Calculated properties

formula & space group & method & density of states within about 0.4 eV of the Fermi energy [states/eV per atom] & Hill-averaged shear modulus GH [GPa] & Hill Young's modulus EH [GPa] & elastic tensor component C11 [GPa] & elastic tensor component C12 [GPa] & elastic tensor component C13 [GPa] \\
\hline
Sn3Ge2CPb2 & R3m & r2SCAN & 0.233 & 23.41 & 59.79 & 78.54 & 29.46 & 23.38 \\